## Os (P6<sub>3</sub>/mmc), sodium impurity atoms dissolved
r2SCAN results
remark: this method missed its lab check on differences between solutes
equilibrium activation energy of diffusion by vacancies, from its most stable site: 5.83 eV

## Ti (P63/mmc), dissolved Sc
r2SCAN results
remark: this method missed its lab check on differences between solutes; this route is in doubt
equilibrium activation energy of diffusion by vacancies, from its most stable site: 2.72 eV

## Ag (Fm-3m), ruthenium impurity atoms dissolved
optB86b-vdW on r2SCAN geometries results
remark: the same calculation in r2SCAN missed its lab check on differences between solutes
equilibrium activation energy of diffusion by vacancies, from its most stable site: 2.22 eV

## Mo (Im-3m), dissolved Os
PBEsol on r2SCAN geometries results
remark: the same calculation in r2SCAN missed its lab check on differences between solutes
equilibrium activation energy of diffusion by vacancies, from its most stable site: 3.84 eV

## Hf (P6<sub>3</sub>/mmc), chromium impurity atoms dissolved
optB86b-vdW on r2SCAN geometries results
remark: the same calculation in r2SCAN missed its lab check on differences between solutes
equilibrium activation energy of diffusion by vacancies, from its most stable site: 3.12 eV

## Rh (Fm-3m), cadmium impurity atoms dissolved
r2SCAN results
remark: this method missed its lab check on differences between solutes
equilibrium activation energy of diffusion by vacancies, from its most stable site: 3.45 eV

## Zr (P6<sub>3</sub>/mmc), antimony impurity atoms dissolved
optB86b-vdW on r2SCAN geometries results
remark: the same calculation in r2SCAN missed its lab check on differences between solutes
equilibrium activation energy of diffusion by vacancies, from its most stable site: 2.96 eV